Simulation summary

Within r²SCAN+rVV10, Ba15VP48 (P1, No. 1) is found to have a density of 3.78 g/cm^3, a decomposition energy (negative if stable) of 56 meV/atom and a cohesive energy of 4.03 eV per atom.
Within r²SCAN+rVV10, Li5Ca2Zn12 (R-3m) is found to have a density of 4.96 g/cm^3, a decomposition energy (negative if stable) of 30 meV/atom, a cohesive energy of 1.93 eV per atom and a total density of states (TDOS) at E_F of 0.33 per eV per atom.
Cs24Cr7O25(TeO3) (P1, No. 1) was studied in HSE06, where its density equals 4.76 g/cm^3 and its decomposition energy (negative if stable) equals 55 meV/atom.
Cu2CdSnTe3Se (Cm, No. 8) was studied in r²SCAN, where its density equals 5.92 g/cm^3, its decomposition energy (negative if stable) equals 23 meV/atom and its cohesive energy equals 2.99 eV per atom.
ordered Mg0.75Hg0.25S (I-42m, No. 121) was studied in r²SCAN+rVV10, where its density equals 3.60 g/cm^3, its decomposition energy (negative if stable) equals 56 meV/atom and its cohesive energy equals 3.59 eV per atom.
Ca8CrNb7O24(O2)4 (P1, No. 1) was studied in r²SCAN, where its density equals 3.82 g/cm^3, its decomposition energy (negative if stable) equals 99 meV/atom and its cohesive energy equals 6.04 eV per atom.
CaPt3 (Pm-3m) was studied in r²SCAN, where its density equals 15.43 g/cm^3, its decomposition energy (negative if stable) equals 191 meV/atom, its cohesive energy equals 5.41 eV per atom and its total density of states (TDOS) at E_F equals 1.00 per eV per atom.
Within r²SCAN+rVV10, MgNi2Bi4 (Cmcm, No. 63) is found to have a density of 9.69 g/cm^3, a decomposition energy (negative if stable) of -26 meV/atom, a cohesive energy of 3.23 eV per atom and a total density of states (TDOS) at E_F of 0.41 per eV per atom.
chalcopyrite MgSnSb2 was studied in r²SCAN+rVV10, where its density equals 4.68 g/cm^3, its decomposition energy (negative if stable) equals 22 meV/atom and its cohesive energy equals 2.91 eV per atom.
Within r²SCAN+rVV10, RbWOBr4 (C2/m, No. 12) is found to have a density of 5.26 g/cm^3, a decomposition energy (negative if stable) of 12 meV/atom and a cohesive energy of 3.93 eV per atom.
double perovskite LiLa2MoO6 was studied in r²SCAN+U, where its density equals 6.27 g/cm^3 and its decomposition energy (negative if stable) equals -1 meV/atom.
YIr3B2 (P6/mmm, No. 191) was studied in r²SCAN, where its density equals 14.23 g/cm^3, its decomposition energy (negative if stable) equals 13 meV/atom, its cohesive energy equals 7.07 eV per atom and its total density of states (TDOS) at E_F equals 0.30 per eV per atom.
Within r²SCANh, Ag7Cd4ZnGe4S16 (P1, No. 1) is found to have a density of 4.69 g/cm^3 and a decomposition energy (negative if stable) of 50 meV/atom.
Within r²SCAN, Ta3MoCo2 (Fmm2) is found to have a density of 14.02 g/cm^3, a decomposition energy (negative if stable) of 85 meV/atom, a cohesive energy of 6.61 eV per atom and a total density of states (TDOS) at E_F of 0.79 per eV per atom.
CsHgBrCl2 (P4/mmm, No. 123) was studied in r²SCAN, where its density equals 5.05 g/cm^3, its decomposition energy (negative if stable) equals 27 meV/atom, its cohesive energy equals 2.35 eV per atom and its total density of states (TDOS) at E_F equals 0.07 per eV per atom.
HoAgBi2 (P4/nmm, No. 129) was studied in r²SCAN+rVV10, where its density equals 11.23 g/cm^3, its decomposition energy (negative if stable) equals 38 meV/atom and its total density of states (TDOS) at E_F equals 0.34 per eV per atom.
Within r²SCAN, Ca2H3Br (P-3m1, No. 164) is found to have a density of 3.01 g/cm^3, a decomposition energy (negative if stable) of 14 meV/atom and a cohesive energy of 3.18 eV per atom.
Ba8Mn8O21 (Pm) was studied in r²SCAN, where its density equals 5.99 g/cm^3, its decomposition energy (negative if stable) equals 0 meV/atom and its cohesive energy equals 5.35 eV per atom.
Within r²SCAN-L, Ca6Pd5 (Immm) is found to have a density of 4.90 g/cm^3 and a total density of states (TDOS) at E_F of 0.39 per eV per atom.
CuGa5O8 (F-43m) was studied in r²SCAN, where its density equals 6.22 g/cm^3, its decomposition energy (negative if stable) equals 82 meV/atom, its cohesive energy equals 4.76 eV per atom and its total density of states (TDOS) at E_F equals 0.21 per eV per atom.
Sc6GeS4 (Cmcm, No. 63) was studied in r²SCAN, where its density equals 3.79 g/cm^3, its decomposition energy (negative if stable) equals 14 meV/atom, its cohesive energy equals 5.38 eV per atom and its total density of states (TDOS) at E_F equals 0.48 per eV per atom.
Zn2InGaO5 (P63/mmc, No. 194) was studied in r²SCAN+rVV10, where its density equals 6.27 g/cm^3, its decomposition energy (negative if stable) equals 17 meV/atom and its cohesive energy equals 4.46 eV per atom.
TiNiGa (P-62m) was studied in r²SCAN, where its density equals 7.18 g/cm^3, its decomposition energy (negative if stable) equals -35 meV/atom, its cohesive energy equals 4.64 eV per atom and its total density of states (TDOS) at E_F equals 0.54 per eV per atom.
Within r²SCAN, pyrochlore cadmium pyrotantalate is found to have a density of 8.27 g/cm^3, a decomposition energy (negative if stable) of -24 meV/atom and a cohesive energy of 5.95 eV per atom.